| Crystal | Space group | Case | Functional | Remark | Work function [eV] | lab value |
|---|---|---|---|---|---|---|
| (001) B1 AlAs surface | - | thickness t = 13.1 Å | PBE | - | 4.6 | - |
| AuIn2 | Fm-3m | (110) surface, 11.5 Å film | PBE | - | 4.1 | - |
| (100) Mn2AlB2 MAB phase surface | - | thickness t = 10.1 Å | PBE | - | 4.5 | - |
| (110) CoNiCu surface | I4mm | thickness t = 7.1 Å | PBE | - | 4.6 | - |
| InAs | - | (110) surface slab, approx. thickness 11 Å, N instead of the outermost As | PBE | - | 4.4 | - |
| AgInSe2 | P4/nmm | (100) surface, 3.9 Å film | r2SCAN | - | 4.4 | - |
| (110) TiIrSi2 surface | Pmc2_1 | thickness t = 8.9 Å | PBE | - | 4.9 | - |
| (001) rutile VO2 surface | P4_2/mnm | thickness t = 7.0 Å | PBE+D2 | - | 4.7 | VO2 (P21/c): work function 4.81 eV |
| (110) HfTiGe2Si2 surface | F222 | thickness t = 6.5 Å | PBE | - | 4.6 | - |
| PdNiGeSi | Pmn21 | (100) surface, 3.5 Å film | r2SCAN | - | 4.8 | - |
| (001) CuSe2 surface | Pa-3 | thickness t = 9.1 Å | PBEsol | - | 5.1 | - |
| (100) NiCo2Si6 surface | Immm | thickness t = 5.7 Å | PBEsol | - | 5.0 | - |
| (001) FeSb2 surface | Pnnm | thickness t = 6.2 Å | PBE | doubtful | 4.0 | - |
| (100) TiSiGe surface | Fdd2 | thickness t = 6.1 Å | LDA | - | 4.1 | - |
| YRh2Ge2 | I4/mmm | (100) surface, 8.2 Å film | PBEsol | - | 4.3 | - |
| (100) VCo2NiSi2 surface | Pmn2_1 | thickness t = 7.3 Å | rVV10 | - | 4.9 | - |
| B2 CoAl | Pm-3m | (110) surface, 6.0 Å film | LDA | - | 4.9 | - |
| (0001) hcp Ag surface | - | thickness t = 4.7 Å | PBEsol | - | 4.7 | Ag (Fm-3m): work function 4.52 eV |
| (11-20) Nb3VC2N2 surface | P-6m2 | thickness t = 3.6 Å | PBE | - | 3.4 | - |
| (001) GaAl2 surface | C2/m | thickness t = 18.8 Å | revPBE+D3(BJ) | - | 4.2 | - |
| (110) MnCoSb4 surface | P2/m | thickness t = 8.6 Å | PBEsol | - | 4.6 | - |
| (0001) Te surface | P3_121 | thickness t = 10.0 Å | LDA | - | 4.6 | Te (hexagonal, P3121): work function 4.95 eV |
| Mg2SnSiN4 | I-4 | (100) surface, 11.8 Å film | PW91 | - | 5.1 | - |
| RuAl2 | I4/mmm | (110) surface, 17.7 Å film | SCAN | - | 4.5 | - |